First-principles data

monoclinic HfO₂, pair made of carbon at the oxygen position and lutetium at the hafnium position, charge +3, at a 3-fold site of O, C1 symmetry by PBEsol at r2SCAN's lattice (remark: the structure may be metastable in r2SCAN) -> interatomic distance d_C–O from the defect C, averaged over 2 adjacent O atoms 1.324 Å